1. InNiSnZn (P3m1): SevenNet-0 (machine-learned potential) (remark: without LO-TO splitting) highest Γ-point phonon frequency 236 cm⁻¹
2. F₃O₄PPt₃ (R3): MACE-MPA-0 (machine-learned potential) (remark: without LO-TO splitting) highest Γ-point phonon frequency 941 cm⁻¹